1. half-Heusler TiPtGe(110) slab in F-43m, thickness t = 8.5 Å: SevenNet-l3i5 (machine-learned potential) surface energy 1.38 J/m²
2. Ta2NbGe6 in C222, (001) surface, 6.8 Å film: r2SCAN (remark: doubtful: it includes the strain energy of another functional's geometry) surface energy 1.97 J/m²
3. TiMoAl6 in C2/m, (010) surface, 9.5 Å film: PET-OMAD-S (machine-learned potential) surface energy 1.87 J/m²
4. rocksalt InN(001) slab, thickness t = 7.0 Å: SevenNet-l3i5 (machine-learned potential) surface energy 0.62 J/m²
5. Co1 Si1 Ti1(001) slab in Pnma, thickness t = 10.3 Å: PBE surface energy 2.70 J/m²
6. Ni3 Sn4(001) slab in C2/m, thickness t = 9.9 Å: PBE (remark: doubtful: it includes the strain energy of another functional's geometry) surface energy 1.01 J/m²
7. LiC6 in P6/mmm, (10-10) surface, 3.7 Å film: MS2 (remark: doubtful: it includes the strain energy of another functional's geometry) surface energy 3.90 J/m²
8. Hf2CSi in Pmn21, (100) surface, 9.6 Å film: PBE (remark: doubtful: it includes the strain energy of another functional's geometry) surface energy 1.91 J/m²